Simulation summary

| crystal | symmetry | case | theory | remark | Ni-rich equilibrium activation enthalpy of diffusion via V_Ni, with its most stable site as the zero of energy [eV] | activation energy for Ni-vacancy-mediated diffusion at equilibrium under Si-rich conditions, referenced to the most stable site [eV] |
|---|---|---|---|---|---|---|
| Ni2Si | Pnma | dissolved In, rich limits set by the pure elements or spontaneous vacancies, ignoring other compounds | DFT-r2SCAN | this method missed its lab check | 4.91 | 1.75 |